DFT results

## disilicon dinitride oxide in Cmc2<sub>1</sub>, #36, ε<sub>biax</sub> = -3% in the (001) plane
GGA-PBEsol results
remark: without LO-TO splitting
top zone-centre optical mode: 1077 cm-1

## Al<sub>2</sub>B<sub>3</sub>InN<sub>6</sub> in P-6m2, #187
r2SCAN+D3(BJ) results
density of states within about 0.4 eV of the Fermi energy: 0.053 states/eV per atom

## CGeSi<sub>14</sub> in P3m1, #156, ε = +1.6% along [11-20], all other strain components zero
GFN1-xTB (tight binding) results
remark: doubtful: the cells may differ in a second way, such as a distortion that only some of them made, so their differences needn't come from the stated change
energy relative to the unstrained structure: 1.663 meV per atom
axial stress under uniaxial loading (tensile positive): 2.065 GPa

## As<sub>4</sub>CdSY<sub>4</sub> in R3m, #160, +2% axial strain in the [0001] direction
PET-OMat-S (machine-learned potential) results
average volume per atom: 32.8 Å³/atom

## GeSi<sub>3</sub>TaTi in C222, #21
GGA-PBEsol results
density: 7.398 g/cm^3
average distance from each atom to its closest neighbor: 2.555 Å
a-axis lattice constant: 4.812 Å
unit-cell parameter b: 8.648 Å
lattice parameter c: 8.322 Å
average distance from the Ta site to its 10 nearest neighbors: 2.703 Å

## Ti<sub>2</sub>WMoC<sub>4</sub> (titanium tungsten molybdenum carbide) in C2/m, #12, ε<sub>biax</sub> = +1% in the (001) plane
r2SCAN meta-GGA results
density of states within about 0.2 eV of the Fermi energy: 0.313 states/eV per atom
energy relative to the unstrained structure: 4.229 meV per atom
direction-averaged in-plane stress σ<sub>ip</sub> (positive for tension): 6.704 GPa

## TiTaC<sub>2</sub> (titanium tantalum carbide) in P4/mmm, #123
SevenNet-l3i5 (machine-learned potential) results
G<sub>Hill</sub>: 189.2 GPa
VRH Young's modulus: 466.7 GPa
C<sub>11</sub>: 529.8 GPa
C<sub>12</sub>: 226.8 GPa
C<sub>13</sub>: 111.0 GPa
C<sub>33</sub>: 667.9 GPa

## ordered Sc<sub>0.6</sub>Al<sub>0.4</sub>N in C2/m, #12, ε<sub>biax</sub> = +3% in the (100) plane, all other strains zero
PET-OMAD-S (machine-learned potential) results
energy relative to the unstrained structure: 27.58 meV per atom
direction-averaged in-plane stress σ<sub>ip</sub> (positive for tension): 13.60 GPa